DFT results

We ran DFT (r2SCAN) on RaSrGe in Pnma (temperature: 300) and found that its lattice thermal conductivity in its best direction at 300 K by the Boltzmann equation in r2SCAN is 0.96 W/(m K), its mean lattice thermal conductivity with one isotope of each element at 300 K by the Boltzmann equation in r2SCAN is 0.88 W/(m K), its share of the heat-carrying phonons' scattering that is by four-phonon collisions at 300 K by the Boltzmann equation in r2SCAN is 13.4 %, its free path beyond which half of the heat is carried at 300 K by the Boltzmann equation in r2SCAN is 15.7 nm, its lattice thermal conductivity along a at 300 K by the Boltzmann equation in r2SCAN is 0.73 W/(m K) and its lattice thermal conductivity along b at 300 K by the Boltzmann equation in r2SCAN is 0.96 W/(m K). When P2O5 in P321 (temperature: 300, grain: 20) is calculated with DFT (r2SCAN), the lattice thermal conductivity in its best direction at 300 K by the Boltzmann equation in r2SCAN is 19.38 W/(m K), the mean lattice thermal conductivity with one isotope of each element at 300 K by the Boltzmann equation in r2SCAN is 17.75 W/(m K), the share of the heat-carrying phonons' scattering that is by four-phonon collisions at 300 K by the Boltzmann equation in r2SCAN is 8.4 %, the free path beyond which half of the heat is carried at 300 K by the Boltzmann equation in r2SCAN is 64.7 nm, the lattice thermal conductivity along a at 300 K by the Boltzmann equation in r2SCAN is 19.38 W/(m K) and the lattice thermal conductivity along b at 300 K by the Boltzmann equation in r2SCAN is 19.38 W/(m K). When Cu3In8GaSe14 in P1 (temperature: 300) is calculated with DFT (r2SCAN), the lattice thermal conductivity in its best direction at 300 K by the Boltzmann equation in r2SCAN is 0.89 W/(m K), the mean lattice thermal conductivity with one isotope of each element at 300 K by the Boltzmann equation in r2SCAN is 0.83 W/(m K), the share of the heat-carrying phonons' scattering that is by four-phonon collisions at 300 K by the Boltzmann equation in r2SCAN is 20.9 %, the free path beyond which half of the heat is carried at 300 K by the Boltzmann equation in r2SCAN is 87.8 nm, the lattice thermal conductivity along a at 300 K by the Boltzmann equation in r2SCAN is 0.81 W/(m K) and the lattice thermal conductivity along b at 300 K by the Boltzmann equation in r2SCAN is 0.87 W/(m K). We ran DFT (r2SCAN) on CaZrO2 in P6_3/mmc (temperature: 300) and found that its lattice thermal conductivity in its best direction at 300 K by the Boltzmann equation in r2SCAN is 31.73 W/(m K), its mean lattice thermal conductivity with one isotope of each element at 300 K by the Boltzmann equation in r2SCAN is 29.61 W/(m K), its share of the heat-carrying phonons' scattering that is by four-phonon collisions at 300 K by the Boltzmann equation in r2SCAN is 2.7 %, its free path beyond which half of the heat is carried at 300 K by the Boltzmann equation in r2SCAN is 58.8 nm, its lattice thermal conductivity along a at 300 K by the Boltzmann equation in r2SCAN is 31.73 W/(m K) and its lattice thermal conductivity along b at 300 K by the Boltzmann equation in r2SCAN is 31.73 W/(m K).